{"formula": "LiMoPO", "sg": "Pmma, No. 51", "case": "(100) in-plane biaxial strain of +2.4%", "xc": "r²SCAN", "DOS within ~0.2 eV of E_F [states/eV per atom]": 0.612, "energy relative to the unstrained structure [meV atom⁻¹]": 7.526, "direction-averaged in-plane stress σ_ip (positive for tension) [GPa]": 3.602}